According to PBEsol, the (110) surface of WIr3Co2 (C2/m) (thickness t = 10.1 Å) has a density of states within about 0.2 eV of the Fermi level of 1.290 states/eV per atom, a spin polarisation near the Fermi level of -27.73 % and a largest spin moment on one atom of 1.756 μB. According to r2SCAN+D3(BJ)+SOC, PtCu3 (I4/mmm) has a density of states within about 0.2 eV of the Fermi level of 0.277 states/eV per atom. According to PBEsol, the (100) surface of ScAsTe (P4/nmm) (5.8 Å film) has a density of states within about 0.2 eV of the Fermi level of 0.636 states/eV per atom. At the r2SCAN+SOC level, the (110) surface of RhZn (Pm-3m) (14.7 Å film) (remark: doubtful: the k-mesh, or the interpolation on it, may be too coarse) shows a density of states within about 0.2 eV of the Fermi level of 0.668 states/eV per atom. According to r2SCAN+rVV10, the (10-10) surface of TiAl2 (P63/mmc) (thickness t = 4.4 Å) has a density of states within about 0.2 eV of the Fermi level of 0.899 states/eV per atom. According to PBEsol, the (100) surface of TaRuCu2 (I4/mmm) (thickness t = 3.6 Å) has a density of states within about 0.2 eV of the Fermi level of 0.715 states/eV per atom. At the HSE06 level, the (100) surface of HfNi2B2 (I4/mmm) (thickness t = 5.1 Å) shows a density of states within about 0.2 eV of the Fermi level of 0.545 states/eV per atom. At the vdW-DF-cx level, TaWS3Se (Cm) shows a density of states within about 0.2 eV of the Fermi level of 0.486 states/eV per atom. According to LDA, the (010) surface of UFeSi (Pnma) (thickness t = 7.7 Å) has a density of states within about 0.2 eV of the Fermi level of 1.651 states/eV per atom. According to optB88-vdW, the (11-20) surface of NiAu2Sb6 (P-31m) (thickness t = 13.6 Å) has a density of states within about 0.2 eV of the Fermi level of 0.483 states/eV per atom. According to HSE06, the (100) surface of TaVSi (P4/nmm) (thickness t = 15.8 Å) has a density of states within about 0.2 eV of the Fermi level of 0.451 states/eV per atom. At the r2SCAN level, the (11-20) surface of MgAlB4 (P6/mmm) (thickness t = 6.1 Å) shows a density of states within about 0.2 eV of the Fermi level of 0.278 states/eV per atom.